Ba2BiI [R-3m] by PBEsol (remark: doubtful) => mean electronic dielectric constant ε_∞ 7.956, zero-frequency electronic refractive index (directional average) 2.821
FrInSe2 [R-3m] by PBEsol (remark: doubtful) => mean electronic dielectric constant ε_∞ 7.738, zero-frequency electronic refractive index (directional average) 2.782
SrBaCs2F6 [Fm-3m] by PBEsol => mean electronic dielectric constant ε_∞ 2.271, zero-frequency electronic refractive index (directional average) 1.507, linear birefringence (e-ray index minus o-ray index) 0.000
CaGaAsO [P63mc], on the lattice of CaAlAsO by LDA => mean electronic dielectric constant ε_∞ 8.642, zero-frequency electronic refractive index (directional average) 2.940, linear birefringence (e-ray index minus o-ray index) -0.835
VKCl6 [F-43m] by PBEsol (remark: doubtful) => mean electronic dielectric constant ε_∞ 4.968, zero-frequency electronic refractive index (directional average) 2.229
AgLiS [Cmme] by PBEsol => mean electronic dielectric constant ε_∞ 5.973, zero-frequency electronic refractive index (directional average) 2.444
Sn3AlC3N [Pm] by PBEsol (remark: doubtful) => mean electronic dielectric constant ε_∞ 8.604, zero-frequency electronic refractive index (directional average) 2.933
InGa2Al3As6 [P3m1] by GAM (remark: doubtful) => mean electronic dielectric constant ε_∞ 10.80, zero-frequency electronic refractive index (directional average) 3.286
InAlSiS [Cc] by r²SCAN => mean electronic dielectric constant ε_∞ 9.356, zero-frequency electronic refractive index (directional average) 3.059
Ca2BaPAs [P4mm] by r²SCAN => mean electronic dielectric constant ε_∞ 5.726, zero-frequency electronic refractive index (directional average) 2.393, linear birefringence (e-ray index minus o-ray index) -0.018
Ga2In2ScN5 [Imm2] by PBEsol (remark: doubtful) => mean electronic dielectric constant ε_∞ 7.351, average lattice thermal conductivity at room temperature 45.16 W/(m K), average lattice thermal conductivity of the isotopically pure crystal at room temperature 46.61 W/(m K), zero-frequency electronic refractive index (directional average) 2.711
LiGeNO [Pmmn] by LDA => mean electronic dielectric constant ε_∞ 5.043, zero-frequency electronic refractive index (directional average) 2.246
Hg4As5P3 [P1] by PBEsol (remark: doubtful) => mean electronic dielectric constant ε_∞ 16.02, zero-frequency electronic refractive index (directional average) 4.003
BaGaH5 [P21] by AK13 => mean electronic dielectric constant ε_∞ 3.128, zero-frequency electronic refractive index (directional average) 1.769
TaCsOBr4 [C2] by PBEsol => mean electronic dielectric constant ε_∞ 4.134, zero-frequency electronic refractive index (directional average) 2.033
MgCd4ZnO6 [Pm] by PBEsol (remark: doubtful) => mean electronic dielectric constant ε_∞ 4.750, zero-frequency electronic refractive index (directional average) 2.179